compound	space group	theory	result
hexagonal Hf₂PbN	P6₃/mmc, hexagonal	DFT-PBEsol	enthalpy of formation -0.98 eV atom⁻¹
SnZnS2	R3m	rev-vdW-DF2	softest optical mode frequency at q = 0 (negative if unstable) 39.30 1/cm